Formula  Space group  Method  Remark  Enthalpy of formation [eV per atom]
monoclinic Sn<sub>3</sub>GeO<sub>8</sub>  P2/m, no. 10  GGA-PBE  -  -1.6
fluorite-type chromium dihydride  -  GGA-PBEsol  not the ground state  0.0
WCoNiPdSi8  R3m  GGA-PBE  -  -0.2
monoclinic MgZn<sub>3</sub>O<sub>4</sub>  Pm, no. 6  DFT-LDA  doubtful: it includes the strain energy of another functional's geometry  -2.0
Mn2CoNi  Pmmm  GGA-PBEsol  not the ground state  0.0
orthorhombic AlBN<sub>2</sub>  Amm2, no. 38  vdW-DF-C09  doubtful: it includes the strain energy of another functional's geometry  -1.2
PdCoSi2  Pmn21  GGA-PBEsol  -  -0.6
VAlO3  Pnma  GGA-PBE  doubtful: it includes the strain energy of another functional's geometry  -2.5
tetragonal W<sub>4</sub>N<sub>3</sub>  I4/mmm, no. 139  MACE-MPA-0 (machine-learned potential)  -  -0.1
rhombohedral HfNbCSi  R3m, no. 160  PET-OMat-S (machine-learned potential)  -  -0.6
orthorhombic Pb<sub>2</sub>TiSnO<sub>6</sub>  Pmm2, no. 25  r²SCAN  -  -2.1
trigonal Zn<sub>2</sub>HgS<sub>2</sub>Se  P3m1, no. 156  MACE-MPA-0 (machine-learned potential)  -  -0.5